{"formula": "clean RuAl(110) surface", "case": "surface Ru atom (bonded to 6 Al and 4 Ru, and to Cl of the adsorbate; level with the adsorbate-free surface's top heavy atom; one of 2 alike) beside reacted InCl3 (split into ClIn (on Ru) and 2 × Cl (on Al and Ru)), surface coverage 1.00 nm⁻²", "xc": "r2SCAN ΔSCF on r2SCAN+rVV10 geometries", "remark": "its lab check passed, but had no case like this; other products may be lower", "Ru 3d5/2 CLS relative to the substrate component [eV]": 0.00, "Ru 3d5/2 XPS shift due to initial-state effects, measured from the substrate's own peak [eV]": 0.10, "ΔBE_final(Ru 3d5/2) vs. substrate peak [eV]": -0.10}
{"formula": "transition state for HfCl4 + Si(OH)(CH3)(OSiH3)2 → Hf(OSi(CH3)(OSiH3)2)Cl3 + HCl in the gas phase", "case": "singlet path; second reactant: a molecular model of a silanol beside a methyl; surface modeled: a low-k organosilicate", "xc": "ωB97X-D3(BJ)", "remark": "another of the model's groups binds in the highest saddle, which may lie too low", "bond-forming H···Cl distance [angstrom]": 1.41, "Mayer bond order of the forming H-Cl bond": 0.69}
{"formula": "slab model of the orthorhombic Pca21 HfO2 (011) surface (free-standing, 12 cation layers)", "case": "polar axis: c, supercell: 1×2, negative-to-positive face transfer: 1 O²⁻ per 74 Å²", "xc": "one-shot HSE06 on r2SCAN+rVV10 orbitals and geometries", "remark": "this method missed its lab check; the k-mesh can miss a band edge", "bulk-referenced ionization potential of the positively polarized surface [eV]": 7.20, "depth of the bulk valence band maximum below the vacuum level of the negative polar face [eV]": 7.22}
{"formula": "an isolated pair of neutral Xe and Au atoms", "case": "lowest electronic state found, relative to the separate atoms", "xc": "scalar-relativistic CCSD(T)", "remark": "not checked against measurements", "V(r = 1.2 Å) [eV]": 148.8, "V(r = 1.3 Å) [eV]": 96.65, "V(r = 1.4 Å) [eV]": 63.33, "V(r = 1.5 Å) [eV]": 41.70, "V(r = 1.6 Å) [eV]": 27.49, "V(r = 1.8 Å) [eV]": 11.80}
{"formula": "O adatom on Ru(0001) precovered with 2.9 C2H5 per nm²", "case": "slab area 1.02 × 10⁻¹⁴ cm² per cell", "xc": "rev-vdW-DF2", "remark": "the search may have missed a lower arrangement of the layer", "net charge of the adsorbed species by Bader analysis [e]": -0.88, "work function shift upon adsorption [eV]": 0.05, "wavenumber of the stiffest harmonic adsorbate mode [cm-1]": 460}
{"formula": "pair of neutral Cr and Pt atoms in vacuum", "case": "lowest-lying state found, measured from the free-atom dissociation limit", "xc": "scalar-relativistic PBE0", "remark": "not checked against measurements", "V(r = 0.7 Å) [eV]": 716.6, "V(r = 0.8 Å) [eV]": 408.0, "V(r = 0.9 Å) [eV]": 240.1}
{"formula": "hexagonal BaTaSe3", "sg": "P63/mmc", "case": "crystal structure from r2SCAN", "xc": "hybrid DFT (HSE06)", "remark": "without dispersion, so weakly bound layers or chains may lie too far apart", "G/A (ballistic) across (0001) [×10¹⁵ S/m²]": 0.198, "G/A (ballistic) across (10-10) [×10¹⁵ S/m²]": 0.0802, "G/A (ballistic) across (11-20) [×10¹⁵ S/m²]": 0.0828, "G/A (ballistic) across (10-11) [×10¹⁵ S/m²]": 0.163}
{"formula": "OH-terminated α-cristobalite SiO2(101), 4.9 single SiOH/nm²", "case": "reaction O-H* + B2H6 → O-B2H5* + H2 (first ligand exchange), slab model with a 1.63 nm² lateral cell", "xc": "rev-vdW-DF2//r2SCAN+rVV10", "remark": "not checked against measurements", "E_ads before reaction (negative = bound) [eV]": -0.26, "reaction energy from separated reactants to separated products, best site found [eV]": -0.87}